When the (1 1 -2) face of Mg7Au2In (space group No. 12) (slab: large) is calculated with BEEF-vdW, on RPBE's structures, the E_ads(Cl) from BEEF-vdW is -2.11 eV.